Simulation summary

compound  case  theory  remark  C–H bond length [Å]  shortest C–C bond length [Å]  largest bonded C–C distance [Å]  C–Hf bond length [Å]  height above the topmost non-hydrogen atom of the adsorbate-free surface [Å]
α-cristobalite SiO2(101) with 4.9 single silanols per nm²  C atom (in C7H12HfNS; bonded to H, 2 C and Hf; one of 5 alike) of the adsorbed product of the step O-Hf(C5H5)(NMe2)2* + H2S → O-Hf(C5H5)(NMe2)(SH)* + HNMe2 (earlier: HfCp(NMe2)3 binds at O-H and loses NMe2 as HNMe2), coverage 0.61 per nm²  r2SCAN+rVV10  the product may have lower forms  1.08  1.41  1.42  2.52  3.7